tetragonal indium aluminum phosphide (InAl₂P₃) (I4̄m2), +2% strain applied along the [001] axis; r2SCAN meta-GGA; energy relative to the unstrained cell 2.233 meV/atom; uniaxial stress, positive in tension 1.675 GPa